DFT results

zinc blende GaP (F-43m), pair made of a Mg substitutional on Ga and an O substitutional on P, q = -1, point group Cs / HSE06 at r2SCAN's lattice / mean O–Ga distance over 2 neighbors of the defect O atom in a 64-site cell with one k-point 1.937 Å / Mg-O bond distance at the defect in the 64-site cell with one k-point 2.007 Å